Calculated properties

SiC/Ru(10-15) by rev-vdW-DF2 (remark: this method missed its lab check) => formation energy relative to CH4(g), SiH4(g) and H2(g) -0.34 eV